amorphous indium gallium zinc oxide with an atomic ratio of In:Ga:Zn = 3:1:1, In atom (with a share of the trapped electrons; neighbours O at 2.14, 2.15, 2.23 and 2.41 Å; nearest metal In at 2.85 Å; 4.0 Å from the defect) at interstitial H (charge -1; as a hydroxyl; nearest metals Zn at 2.3 Å, In at 2.5 Å, Zn at 2.5 Å, In at 2.7 Å and In at 3.0 Å); HSE06 on r²SCAN geometries (remark: such values missed their lab check, which had only other elements; a learned potential made the glass; metals trap two of the electrons, and in HSE06 such forms are almost never as stable as charge +1); quadrupole coupling C_Q of ¹¹⁵In -325 MHz; field-gradient asymmetry η 0.46
a-In-Zn-O (cation ratio In:Zn = 1:2), In atom (bonded to 5 O at 2.08 to 2.29 Å), non-defective cell, melt-quench realization 7; HSE06 on r²SCAN geometries (remark: such values missed their lab check, which had only other elements; a learned potential made the glass); quadrupole coupling C_Q of ¹¹⁵In 363 MHz
amorphous indium gallium zinc oxide with an atomic ratio of In:Ga:Zn = 2:1:1, In atom (bonded to 6 O at 2.08 to 2.58 Å), non-defective cell, melt-quench realization 8; r²SCAN (remark: such values missed their lab check, which had only other elements; a learned potential made the glass); quadrupole coupling C_Q of ¹¹⁵In 233 MHz; field-gradient asymmetry η 0.35
a-In-Zn-O (cation ratio In:Zn = 1:5), In atom (bonded to 6 O; 3.25 Å from the defect) at interstitial H (charge -1; as H on metal; nearest metals Zn at 1.7 Å, Zn at 1.7 Å, Zn at 2.6 Å, In at 2.6 Å and In at 3.3 Å); LAK on r²SCAN geometries (remark: such values missed their lab check, which had only other elements; a learned potential made the glass; usually not the lowest form at this charge); quadrupole coupling C_Q of ¹¹⁵In 132 MHz
amorphous indium gallium zinc oxide with an atomic ratio of In:Ga:Zn = 2:1:3, In atom (bonded to 6 O at 2.15 to 2.37 Å), non-defective cell, melt-quench realization 5; HSE06 on r²SCAN geometries (remark: such values missed their lab check, which had only other elements; a learned potential made the glass); quadrupole coupling C_Q of ¹¹⁵In 81 MHz
amorphous In-Ga-Zn oxide (In:Ga:Zn = 5:1:3), In atom (bonded to 5 O; 3.79 Å from the defect) at an O vacancy holding one H (charge -1; as H on metal; the missing O was bonded to 4 In; nearest metals In at 1.7 Å, In at 1.8 Å, In at 2.2 Å, In at 2.4 Å and Zn at 3.2 Å); HSE06 on r²SCAN geometries (remark: such values missed their lab check, which had only other elements; a learned potential made the glass; it may ionize in a larger cell; metals trap two of the electrons, and in HSE06 such forms are almost never as stable as charge +1); quadrupole coupling C_Q of ¹¹⁵In 124 MHz
a-In-Ga-O (cation ratio In:Ga = 3:1), In atom (bonded to 4 O and 1 H; to 5 O without the defect; 2.03 Å from the defect) at an O vacancy with one H 2.3 Å away (charge -1; as H on metal; the missing O was bonded to 4 In; the metals nearest to the vacant site are Ga at 1.6 Å, In at 2.2 Å, In at 2.3 Å, In at 2.6 Å and In at 3.7 Å); r²SCAN (remark: such values missed their lab check, which had only other elements; a learned potential made the glass; it may ionize in a larger cell; metals trap two of the electrons, and in HSE06 such forms are almost never as stable as charge +1); quadrupole coupling C_Q of ¹¹⁵In 287 MHz; field-gradient asymmetry η 0.32
a-In-Ga-O (cation ratio In:Ga = 2:1), In atom (with a share of the trapped electrons; neighbours O at 2.15, 2.26 and 2.31 Å; nearest metal Ga at 2.86 Å; 1.5 Å from the defect) at an O vacancy (charge 0; the missing O was bonded to 1 In and 2 Ga; nearest metals In at 1.5 Å, Ga at 1.9 Å, In at 3.2 Å, Ga at 3.2 Å and Ga at 3.4 Å); r²SCAN (remark: such values missed their lab check, which had only other elements; a learned potential made the glass; includes a lasting rearrangement of the glass; the sign means little, as η is near 1); quadrupole coupling C_Q of ¹¹⁵In 370 MHz; field-gradient asymmetry η 0.86
amorphous In-Ga-Zn oxide (In:Ga:Zn = 10:1:1), In atom (bonded to 5 O at 1.97 to 2.37 Å), defect-free, quenched sample 5; r²SCAN (remark: such values missed their lab check, which had only other elements; a learned potential made the glass); quadrupole coupling C_Q of ¹¹⁵In -374 MHz; field-gradient asymmetry η 0.46
a-In-Zn-O (cation ratio In:Zn = 5:1), In atom (bonded to 5 O; 3.85 Å from the defect) at interstitial H (charge -1; as H on metal; nearest metals In at 1.7 Å, In at 1.8 Å, In at 2.7 Å, Zn at 3.4 Å and Zn at 3.6 Å); LAK on r²SCAN geometries (remark: such values missed their lab check, which had only other elements; a learned potential made the glass; usually not the lowest form at this charge); quadrupole coupling C_Q of ¹¹⁵In -180 MHz
amorphous indium gallium zinc oxide with an atomic ratio of In:Ga:Zn = 1:4:1, In atom (bonded to 4 O at 2.04 to 2.14 Å), non-defective cell, melt-quench realization 8; HSE06 on r²SCAN geometries (remark: such values missed their lab check, which had only other elements; a learned potential made the glass); quadrupole coupling C_Q of ¹¹⁵In -219 MHz
amorphous indium gallium zinc oxide with an atomic ratio of In:Ga:Zn = 3:2:1, In atom (bonded to 4 O; to 5 O without the defect; 2.23 Å from the defect) at an O vacancy (charge 0; the missing O was bonded to 1 In, 1 Ga and 1 Zn; nearest metals Zn at 1.6 Å, Ga at 1.6 Å, In at 2.2 Å, Ga at 3.2 Å and Ga at 3.7 Å); LAK on r²SCAN geometries (remark: such values missed their lab check, which had only other elements; a learned potential made the glass); quadrupole coupling C_Q of ¹¹⁵In -192 MHz
a-In-Zn-O (cation ratio In:Zn = 2:1), In atom (bonded to 6 O; 2.61 Å from the defect) at an O vacancy holding two H (charge +2; as one H on metal and a hydroxyl; the missing O was bonded to 4 In; nearest metals In at 1.9 Å, In at 2.0 Å, In at 2.4 Å, In at 2.6 Å and In at 3.3 Å); HSE06 on r²SCAN geometries (remark: such values missed their lab check, which had only other elements; a learned potential made the glass; includes a lasting rearrangement of the glass; the sign means little, as η is near 1); quadrupole coupling C_Q of ¹¹⁵In 193 MHz
a-In-Ga-O (cation ratio In:Ga = 1:2), In atom (bonded to 6 O at 2.12 to 2.39 Å), non-defective cell, melt-quench realization 3; HSE06 on r²SCAN geometries (remark: such values missed their lab check, which had only other elements; a learned potential made the glass; the sign means little, as η is near 1); quadrupole coupling C_Q of ¹¹⁵In 148 MHz
a-In-Zn-O (cation ratio In:Zn = 1:3), In atom (bonded to 6 O at 2.03 to 2.30 Å), non-defective cell, melt-quench realization 7; r²SCAN (remark: such values missed their lab check, which had only other elements; a learned potential made the glass); quadrupole coupling C_Q of ¹¹⁵In 205 MHz; field-gradient asymmetry η 0.69
amorphous In2O3, In atom (with a share of the trapped electrons; neighbours O at 2.13, 2.13, 2.21 and 2.27 Å; nearest metal In at 2.92 Å; 5.44 Å from the defect) at interstitial H (charge -1; as a hydroxyl; nearest metals In at 2.6 Å, In at 2.7 Å, In at 2.7 Å, In at 2.7 Å and In at 2.9 Å); LAK on r²SCAN geometries (remark: such values missed their lab check, which had only other elements; a learned potential made the glass; it may ionize in a larger cell; metals trap two of the electrons, and in HSE06 such forms are almost never as stable as charge +1); quadrupole coupling C_Q of ¹¹⁵In -172 MHz; field-gradient asymmetry η 0.49